Calculated properties

reaction Rh(acac)3(g) + 57/2 O3(g) → Rh(s) + 9 CO2(g) + 6 CO(g) + 57/2 O2(g) + 21/2 H2O(g), acac: acetylacetonate
functional: r2SCAN+rVV10//rev-vdW-DF2
remark: this method missed its lab check, putting depositions too far uphill
electronic contribution to the reaction energy: -101.53 eV
reaction free energy at 200 °C with each gas at 1 bar: -119.09 eV
reaction free energy at 300 °C with each gas at 1 bar: -122.72 eV
reaction free energy at 400 °C with each gas at 1 bar: -126.28 eV

the reaction Ru(EtCp)2(g) + 28 H2O(g) → Ru(s) + 14 CO2(g) + 37 H2(g)
functional: rev-vdW-DF2
remark: this method missed its lab check, putting depositions too far uphill
electronic contribution to the reaction energy: 13.64 eV
reaction free energy at 200 °C with each gas at 1 bar: -4.14 eV
reaction free energy at 300 °C with each gas at 1 bar: -6.48 eV
reaction free energy at 400 °C with each gas at 1 bar: -8.92 eV

Mo(CH$_2$CHCH$_2$)$_4$ (g) + 2 CH$_3$CH(CH$_3$)OH (g) = Mo (s) + 2 CH$_3$C(CH$_3$)O (g) + 4 CH$_3$CHCH$_2$ (g)
functional: RPBE//rev-vdW-DF2
remark: this method missed its lab check, putting depositions too far uphill
electronic contribution to the reaction energy: -2.18 eV
reaction free energy at 200 °C with each gas at 1 bar: -5.53 eV
reaction free energy at 300 °C with each gas at 1 bar: -6.17 eV
reaction free energy at 400 °C with each gas at 1 bar: -6.80 eV

reaction Ti(CH3)Cl3(g) + 3 Al(CH3)3(g) → Al3Ti(s) + 7/2 C2H6(g) + 3 CH3Cl(g)
functional: optB88-vdW//rev-vdW-DF2
remark: this method missed its lab check, putting depositions too far uphill
electronic contribution to the reaction energy: 1.06 eV
reaction free energy at 200 °C with each gas at 1 bar: 1.06 eV
reaction free energy at 300 °C with each gas at 1 bar: 0.99 eV
reaction free energy at 400 °C with each gas at 1 bar: 0.94 eV

reaction 2/3 Ru3(CO)12(g) + 9 SiH2Cl2(g) → Ru2Si3(s) + 6 SiHCl3(g) + 8 CO(g) + 6 H2(g)
functional: RPBE//rev-vdW-DF2
remark: this method missed its lab check, putting depositions too far uphill
electronic contribution to the reaction energy: 2.48 eV
reaction free energy at 200 °C with each gas at 1 bar: -4.33 eV
reaction free energy at 300 °C with each gas at 1 bar: -5.59 eV
reaction free energy at 400 °C with each gas at 1 bar: -6.86 eV

the reaction Ir(EtCp)(chd)(g) + 9/4 (CH3)3CNH2(g) → Ir(s) + 79/8 C2H4(g) + 9/4 HCN(g), chd: 1,3-cyclohexadiene
functional: rev-vdW-DF2
remark: this method missed its lab check, putting depositions too far uphill
electronic contribution to the reaction energy: 10.43 eV
reaction free energy at 200 °C with each gas at 1 bar: 2.36 eV
reaction free energy at 300 °C with each gas at 1 bar: 0.87 eV
reaction free energy at 400 °C with each gas at 1 bar: -0.60 eV

overall reaction MoCl$_5$(g) + (13/2) SiHCl$_3$(g) = MoSi$_2$(s) + (9/2) SiCl$_4$(g) + (13/2) HCl(g)
functional: optB88-vdW//rev-vdW-DF2
remark: this method missed its lab check, putting depositions too far uphill
electronic contribution to the reaction energy: 1.21 eV
reaction free energy at 200 °C with each gas at 1 bar: -0.50 eV
reaction free energy at 300 °C with each gas at 1 bar: -0.84 eV
reaction free energy at 400 °C with each gas at 1 bar: -1.17 eV

reaction Ni(iPr-dad)2(g) + 2 SiH3CH3(g) → NiSi2(s) + 8/3 CH3C(CH2)NH2(g) + 4/3 CH2CNH(g) + 11/3 C2H4(g) + 10/3 H2(g), iPr-dad: 1,4-diisopropyl-1,4-diazabutadiene
functional: rev-vdW-DF2
remark: this method missed its lab check, putting depositions too far uphill
electronic contribution to the reaction energy: 5.34 eV
reaction free energy at 200 °C with each gas at 1 bar: -1.31 eV
reaction free energy at 300 °C with each gas at 1 bar: -2.56 eV
reaction free energy at 400 °C with each gas at 1 bar: -3.81 eV